Within DFT-PBE, MgCu2TiO4 (C2/m) (remark: doubtful) is found to have a relative permittivity ε_r (electronic contribution, averaged over directions) of 7.487.

ordered BeSe0.75S0.25 (P-43m) was studied in DFT-PBE, where its relative permittivity ε_r (electronic contribution, averaged over directions) equals 5.826, its directionally averaged long-wavelength refractive index equals 2.414 and its double refraction (n_e − n_o) equals 0.000.

La2ScAlO6 (R-3) was studied in DFT-PBEsol, where its relative permittivity ε_r (electronic contribution, averaged over directions) equals 4.978, its directionally averaged long-wavelength refractive index equals 2.231 and its double refraction (n_e − n_o) equals -0.071.

Within DFT (LDA), zinc-blende ZnTe (remark: doubtful) is found to have a relative permittivity ε_r (electronic contribution, averaged over directions) of 9.172 and a directionally averaged long-wavelength refractive index of 3.029. As measured, ZnTe (F-43m) has an electronic permittivity of 7.28 (sphalerite) and a refractive index of 2.98 (at 632 nm).

Sn2GeSiO8 (Pm) was studied in DFT-PBE (remark: doubtful), where its relative permittivity ε_r (electronic contribution, averaged over directions) equals 4.412.

B4Sb3As (P-43m) was studied in DFT-PBE (remark: doubtful), where its relative permittivity ε_r (electronic contribution, averaged over directions) equals 11.31 and its directionally averaged long-wavelength refractive index equals 3.363.

K4Na2Al2AsP3 (Cm) was studied in DFT-PBE, where its relative permittivity ε_r (electronic contribution, averaged over directions) equals 6.081 and its directionally averaged long-wavelength refractive index equals 2.466.

Within DFT-PBEsol, YScInN3 (I4mm) (remark: doubtful) is found to have a relative permittivity ε_r (electronic contribution, averaged over directions) of 10.70 and a directionally averaged long-wavelength refractive index of 3.271.

Within DFT-PBE, defect chalcopyrite ZnIn2Te4 (remark: doubtful) is found to have a relative permittivity ε_r (electronic contribution, averaged over directions) of 10.15 and a directionally averaged long-wavelength refractive index of 3.185.

SnGe2N4 (P2_1/m) was studied in DFT-PBEsol (remark: doubtful), where its relative permittivity ε_r (electronic contribution, averaged over directions) equals 5.680 and its directionally averaged long-wavelength refractive index equals 2.383.

beta-PbF2 was studied in DFT-PBEsol, where its relative permittivity ε_r (electronic contribution, averaged over directions) equals 3.401, its directionally averaged long-wavelength refractive index equals 1.844 and its double refraction (n_e − n_o) equals 0.000. Measurements on it find an electronic permittivity of 2.9 (fluorite, approximate value) and a refractive index of 1.7649 (cubic, single crystal, at 600 nm).

Within DFT-PBE, rhombohedral perovskite KNbO3 is found to have a relative permittivity ε_r (electronic contribution, averaged over directions) of 5.130, a directionally averaged long-wavelength refractive index of 2.265 and a double refraction (n_e − n_o) of -0.124. Measurements on KNbO3 (Amm2) find an electronic permittivity of 4.69 and a refractive index of 2.3. Measurements on KNbO3 (orthorhombic, Amm2) find a size of the birefringence of 0.1789 (single crystal, at 532 nm).